Calculated properties

With GAM, we obtain for GaAlB2P4 [Pm] a calculated direct band gap of 1.085 eV.

Calculations on Cu2AgIr [P4/mmm, #123] with MVS yield a calculated bandgap of 0.0 eV.